formula	symmetry	theory	result
La₂NiRhZn₄	Amm2	r2SCAN meta-GGA	interband part of Im ε(ω) at a photon energy of 3 eV 14; interband part of Im ε(ω) at a photon energy of 5 eV 7.1
Y₂Au₃Ga₂	C2/m	r2SCAN meta-GGA	interband part of Im ε(ω) at a photon energy of 0.5 eV 47; interband part of Im ε(ω) at a photon energy of 0.75 eV 40; interband part of Im ε(ω) at a photon energy of 1 eV 32; interband part of Im ε(ω) at a photon energy of 1.25 eV 29; interband part of Im ε(ω) at a photon energy of 1.5 eV 26; interband part of Im ε(ω) at a photon energy of 2 eV 21
Fe₃ZnAl₄	P4/mmm	r2SCAN meta-GGA	interband part of Im ε(ω) at a photon energy of 3 eV 20; interband part of Im ε(ω) at a photon energy of 5 eV 13
Sr₄Rh₂CuZn	P6̄m2	r²SCAN+rVV10	interband part of Im ε(ω) at a photon energy of 3 eV 6.5; interband part of Im ε(ω) at a photon energy of 5 eV 2.1
Hf₃Cu₂Ga₄	C2/m	r2SCAN meta-GGA	interband part of Im ε(ω) at a photon energy of 0.5 eV 39; interband part of Im ε(ω) at a photon energy of 0.75 eV 28; interband part of Im ε(ω) at a photon energy of 1 eV 25; interband part of Im ε(ω) at a photon energy of 1.25 eV 22; interband part of Im ε(ω) at a photon energy of 1.5 eV 22; interband part of Im ε(ω) at a photon energy of 2 eV 18
BaIrZn3	Pm-3m	r2SCAN meta-GGA	interband part of Im ε(ω) at a photon energy of 3 eV 7.9; interband part of Im ε(ω) at a photon energy of 5 eV 8.2
BaPt₃Ge₂	C2/m	r2SCAN meta-GGA	interband part of Im ε(ω) at a photon energy of 3 eV 9.8; interband part of Im ε(ω) at a photon energy of 5 eV 6.5
Mg2TiRh3	P4/mmm	r2SCAN meta-GGA	interband part of Im ε(ω) at a photon energy of 0.5 eV 56; interband part of Im ε(ω) at a photon energy of 0.75 eV 49; interband part of Im ε(ω) at a photon energy of 1 eV 39; interband part of Im ε(ω) at a photon energy of 1.25 eV 28; interband part of Im ε(ω) at a photon energy of 1.5 eV 23; interband part of Im ε(ω) at a photon energy of 2 eV 15
Hf₂CoIr	P4/mmm	r2SCAN meta-GGA	interband part of Im ε(ω) at a photon energy of 0.5 eV 44; interband part of Im ε(ω) at a photon energy of 0.75 eV 23; interband part of Im ε(ω) at a photon energy of 1 eV 18; interband part of Im ε(ω) at a photon energy of 1.25 eV 19; interband part of Im ε(ω) at a photon energy of 1.5 eV 24; interband part of Im ε(ω) at a photon energy of 2 eV 15
LaAg₂Au₂	I4/mmm	r2SCAN meta-GGA	interband part of Im ε(ω) at a photon energy of 0.5 eV 92; interband part of Im ε(ω) at a photon energy of 0.75 eV 54; interband part of Im ε(ω) at a photon energy of 1 eV 34; interband part of Im ε(ω) at a photon energy of 1.25 eV 17; interband part of Im ε(ω) at a photon energy of 1.5 eV 11; interband part of Im ε(ω) at a photon energy of 2 eV 13
Ba2AgAu3Bi4	P-4m2	r²SCAN+rVV10	interband part of Im ε(ω) at a photon energy of 3 eV 14; interband part of Im ε(ω) at a photon energy of 5 eV 6.8
Pt5Sn2	P4/mmm	r2SCAN meta-GGA	interband part of Im ε(ω) at a photon energy of 3 eV 14; interband part of Im ε(ω) at a photon energy of 5 eV 7.0